Simulation summary

According to r²SCAN, Ni2SbAs3 (space group Pm) has an interband ε_2 at 0.5 eV of 31, an interband ε_2 at 0.75 eV of 24, an interband ε_2 at 1 eV of 23, an interband ε_2 at 1.25 eV of 24, an interband ε_2 at 1.5 eV of 28 and an interband ε_2 at 2 eV of 34. At the r²SCAN shifted to the HSE06 gap level, ReMg2KN4 (space group Pmn2_1) shows a refractive index at 589 nm for light polarized along a of 2.29, a refractive index n_b at 589 nm of 2.32 and a refractive index n_c at 589 nm of 2.32. At the r²SCAN+rVV10 level, La4AsTe3 (space group Cmmm) (remark: metallic, and in good metals electrons carry most of the heat) shows a K/μ of 1.94, a longitudinal wave speed c_L of 4.03 km s⁻¹, a transverse elastic wave velocity v_t of 2.23 km s⁻¹, an average elastic wave velocity v_m of 2.49 km s⁻¹, a characteristic Debye temperature Θ of 231 K and a minimum lattice thermal conductivity of 0.46 W/m·K. According to r²SCAN, CuCoBa2N (space group P4/mmm) has a G-modulus of 28.2 GPa, a Young's modulus of elasticity of 72.4 GPa, a lateral contraction ratio ν of 0.28, a density of 5.86 g/cm³, an inverse volume compressibility of 53.4 GPa and a universal anisotropy index A^U of 2.4.